First-principles data

[r2SCAN] intermetallic Sr2Pd2In [No. 2]: DOS within ~0.4 eV of E_F = 0.429 states/eV per atom
[PBE] hafnium nickel silicide Hf3Ni2Si3 [No. 63], Ge incorporated on the Si sublattice (next to 2 Ni), Ge doping level: 16.7%: DOS within ~0.4 eV of E_F = 0.471 states/eV per atom